polar orthorhombic (Pca21) Hf0.5Zr0.5O2 with Ca on 3.12% of the cation sites and compensating vacancies on 1.56% of the O sites, (111) film at -1% biaxial strain, one quasi-random Zr16Hf15CaO63 cell, single domain, axis 1 the long one and 3 along the polarization as counted from fluorite
functional: r2SCAN+rVV10
clamped-ion piezoelectric constant e33: 0.60 C/m²
internal-strain part of the piezoelectric constant e33: -2.18 C/m²
clamped-ion elastic constant C33: 440 GPa

Ga1 N1, Li_{Ga}–H_{i} complex, charge -1, C3v symmetry, atom: the defect's H, with 1 N and 1 Li as neighbours
functional: DFT (r2SCAN)
single-atom (Einstein) wavenumber (stiffest axis, with all other atoms held): 3456 cm-1
single-atom (Einstein) wavenumber (middle axis, with all other atoms held): 757 cm-1
single-atom (Einstein) wavenumber (softest axis, with all other atoms held): 753 cm-1

Cr(CO)6 adsorbed on the clean RuAl(110) surface, coverage 1.00 per nm², reacted: split into CrC5O5 (on Al and Ru) and CO (on Al and Ru), 2 Cr-C bonds opened and 1 Cr-O bond formed
functional: rev-vdW-DF2
remark: the same calculation in r2SCAN+rVV10 missed its lab check; other products may be lower
reactive adsorption energy from the gas (negative if exothermic): -3.85 eV

[Cu(C6H5O2)(OH)]- (solvent: water), linear, singlet, ligand bound by 1 phenolic O, protonated at phenolic O; ligand, in any protonation state: catecholate
functional: ωB97M-V/SMD//B3LYP-D4 with 12 explicit outer waters
total intrinsic atomic orbital charge on the outer waters: -0.38 e

reaction COH* → OH* + C* on Mo/Si-terminated tetragonal MoSi2(110)
functional: harmonic transition-state theory on r2SCAN+rVV10//rev-vdW-DF2
remark: the same calculation in rev-vdW-DF2 missed its lab check on barriers
log10 of the forward rate constant in s⁻¹ (200 °C): 3.7
log10 of the forward rate constant in s⁻¹ (300 °C): 5.2
log10 of the forward rate constant in s⁻¹ (400 °C): 6.3
log10 of the backward rate constant in s⁻¹ (300 °C, per site at unit coverages): -2.3

the aqueous cleavage of the Ge-Sn bond of GeH2(OH)-SnH3 (a cluster model of GeSn) by water, 3 further explicit waters, in pure water, direct path with no adduct
functional: PBE0-D3(BJ)/SMD//B3LYP-D4
remark: this method missed its lab check
Gibbs energy of the reactant complex relative to the separated reactants (25 °C): 10.9 kJ/mol
Gibbs energy of the first transition state relative to the separated reactants (Ge-O forms and Ge-Sn breaks, 25 °C): 115.6 kJ/mol
Gibbs energy of the intermediate relative to the separated reactants (with the bond broken and a new group on the center, 25 °C): 103.0 kJ/mol
Gibbs energy of the second transition state relative to the separated reactants (H transfer, 25 °C): 110.9 kJ/mol
Gibbs energy of the product complex relative to the separated reactants (25 °C): 33.4 kJ/mol

isolated slab with 6 metal-atom layers built from bulk P21/c HfO2 in the (010) orientation, with 4 adsorbed H2O per face in a 26 Å² surface unit cell
functional: one-shot HSE06 on r2SCAN+rVV10 orbitals and geometries
remark: the same calculation in r2SCAN+rVV10 missed its lab check
surface energy (mean of both faces, relative to the crystal and free H2O at 0 K): -0.8 J/m²
energy change from the bare film (per H2O taken up, negative if favorable): -0.914 eV

gas-phase dissociative electron attachment e⁻ + IrCp(SMe2) → IrCp⁻ + Me2S
functional: PBE0-D3(BJ)//ωB97X-D3(BJ)
remark: not checked against measurements; a ground state's spin is unsure
thermochemical threshold energy at 0 K: 1.10 eV

amorphous SiBCN containing 8 atomic percent hydrogen (modeled as Si28B24N54C8H10), reaction B-C + NH3 → B-NH2 + H-C of one molecule with one B-C bond, for a single B–C bond of 1.55 Å chosen as representative, the attacked B having 2 N and 1 C nearest neighbours and the leaving C having 2 B and 2 Si, at 99°, 111° and 118° to the bond
functional: r2SCAN+rVV10
remark: this method missed its lab check on reaction energies; the glass is a bond-switching model; this glass's gap and easiest reactions may be those of defects
free energy of reaction (each gas at 1 bar, 25 °C): 0.60 eV
free energy of reaction (each gas at 1 bar, 400 °C): 1.24 eV
free energy of reaction (each gas at 1 bar, 900 °C): 2.06 eV

Cl replacing Ni at a (011) twin boundary in NiSi (MnP-type), areal solute density 1.51 atoms/nm²
functional: DFT (r2SCAN)
remark: not checked against measurements
segregation energy from the same sort of site in bulk NiSi (negative if bound) (most stable site): -0.72 eV

2-atom W cluster on α-cristobalite SiO2(101) with 4.9 F per 100 Å², most stable configuration found, no reaction with the surface
functional: DFT (PBEsol)
remark: the same calculation in r2SCAN+rVV10 missed its lab check; rests on an intact structure that is metastable against reacting with the surface; a cluster changed between flat and heaped in this method; the flat form isn't level
binding energy per atom against isolated adatoms (positive if bound): 3.18 eV
energy to detach one atom as an isolated adatom: 6.36 eV
energy per atom relative to the bulk metal: 5.89 eV
binding energy per atom against free atoms (positive if bound): 3.26 eV

C2H4 adsorbed on bare Cu(111), coverage 1.14 per nm², intact
functional: r2SCAN+rVV10
shortest bond from adsorbate C to surface Cu: 2.19 Å
largest change in C-C bond length on adsorption: 0.052 Å
largest change in C-H bond length on adsorption: 0.002 Å

H2* → 2 H* on Al/Rh-terminated RhAl(110)
functional: r2SCAN+rVV10//rev-vdW-DF2
remark: not checked against measurements
reaction energy (each species adsorbed separately): -0.49 eV

gas-phase dissociation GeMeCl3⁻ → GeMeCl2 + Cl⁻
functional: ωB97M-V//ωB97X-D3(BJ)
remark: not checked against measurements
dissociation energy at 0 K: 1.69 eV

adsorbate-free Ta(110) surface, ordered monolayer of the phosphonic acid C12H27O3P (R-PO(OH)2 → RPO3H* + ½ H2, R = dodecyl), 4.35 molecules/nm², 1 per cell
functional: r2SCAN+rVV10 on rev-vdW-DF2 geometries
remark: this kind of calculation missed its lab check; such changes were mostly too negative
change in work function on coating: -2.66 eV

the gas-phase reaction Sc(NHMe)3 → ScH(NHMe)2 + HN=CH2
functional: ωB97M(2)//PBE0-D3(BJ)
remark: not checked against measurements; the saddle lies below the separated products
activation enthalpy at 298 K (one step): 128.8 kJ/mol

amorphous phase of Al2SiO5, one Ar atom, at the bottleneck of one simulation cell, within a ring of 5 Al, 2 Si and 7 O, centered 1.48 Å from the nearest atom of the unperturbed glass, shortest contact Ar···O 2.46 Å
functional: r2SCAN+rVV10
remark: not checked against measurements; a learned potential made the glass; bonds of the glass change; counted from a lower form of the glass
barrier to diffusion (highest point of the easiest path through the glass, relative to the lowest site): 1.95 eV

ring ligand loss from adsorbed Ta(cyclo[CCHCHCHCH]) to give Ta* and cyclo[CCHCHCHCH]* on the Si termination of TaSi2(10-12)
functional: rev-vdW-DF2
remark: this method puts whole depositions too far uphill
reaction energy (each species adsorbed separately): 2.03 eV

gas-phase reaction AlMe2Cl(PH3) → AlMe2Cl + PH3
functional: a collision-limit estimate on ωB97M-V//PBE0-D3(BJ)
remark: not checked against measurements; at the collision or kT/h limit
log10 of an upper bound on the high-pressure rate constant in s⁻¹ (400 °C): 13.1

Al2 Cu1 in No. 140, Ti_Al-F_i pair, θ phase structure, 96-site supercell, 1.90 Å apart, sharing no host neighbours, F beside 1 Al
functional: DFT (r2SCAN)
remark: not checked against measurements; the interaction reaches far, so further shells and periodic images may matter
binding energy (positive if they attract): -0.485 eV

Mg in No. 229, crystal structure from r2SCAN
functional: r2SCAN + Boltzmann transport with a constant mean free path
remark: this method missed its lab check; the lattice has imaginary phonons at 295 K in one or more functionals; the bands' parts of the mean Hall coefficient nearly cancel, so unequal scattering could change even its sign
ordinary weak-field Hall coefficient at 295 K (negative if electron-like): -0.570 ×10⁻¹⁰ m³/C

Ga1 In1 O4 Zn1 in No. 10, V_{Zn}–H_{i} complex, ordered-cation model, N↑ − N↓ equivalent to 1 μB at q = +2 and 0 μB at q = +1
functional: HISS
remark: such values missed their lab check
emission width at 0 K (electron capture at charge +2): 0.53 eV

loss of one F atom from adsorbed SiHF to the Rh(211) surface, leaving SiH* and F*
functional: RPBE//rev-vdW-DF2
remark: not checked against measurements
reaction energy (each species adsorbed separately): 0.13 eV

loss of one O atom from adsorbed MoO3 to the Mo(111) surface, leaving MoO2* and O*
functional: harmonic transition-state theory on r2SCAN+rVV10//rev-vdW-DF2
remark: the same calculation in rev-vdW-DF2 missed its lab check on barriers
log10 of the forward rate constant in s⁻¹ (200 °C): 5.2
log10 of the forward rate constant in s⁻¹ (300 °C): 6.6
log10 of the forward rate constant in s⁻¹ (400 °C): 7.5
log10 of the backward rate constant in s⁻¹ (300 °C, per site at unit coverages): 8.1
log10 of the reaction probability per collision from the gas (300 °C): 0.0